Calculated properties

La2GeWO8 [I-4] was studied in HSE06 hybrid DFT, where its calculated least direct gap equals 4.81 eV, its calculated band gap with spin-orbit coupling equals 4.62 eV and its calculated least direct gap with spin-orbit coupling equals 4.79 eV.
triclinic C18H20CuN6O8 [P-1] was studied in HSE06 hybrid DFT, where its calculated least direct gap equals 3.83 eV.
Within r²SCAN+rVV10, monoclinic Tl2Cr2TeSe6 [C2/m] is found to have a calculated least direct gap of 0.57 eV and a calculated band gap with spin-orbit coupling of 0.15 eV.
Within HSE06 hybrid DFT, CsLiFe2I8 [P-3] is found to have a calculated least direct gap of 2.28 eV and a calculated band gap with spin-orbit coupling of 2.08 eV.
monoclinic Rb3GdBr6 [C2] was studied in r²SCAN+rVV10, where its calculated least direct gap equals 3.72 eV.
orthorhombic Sc2Te3 (scandium(III) telluride) [Immm] was studied in r²SCAN+rVV10, where its calculated least direct gap equals 0.86 eV and its calculated band gap with spin-orbit coupling equals 0.00 eV.
rhombohedral Ho7FeI12 [R-3] was studied in r²SCAN+rVV10 (remark: 4f levels left out), where its calculated least direct gap equals 0.25 eV.
Within HSE06 hybrid DFT, BaCaMgBr6 [P-31c] is found to have a calculated least direct gap of 5.74 eV and a calculated band gap with spin-orbit coupling of 5.63 eV.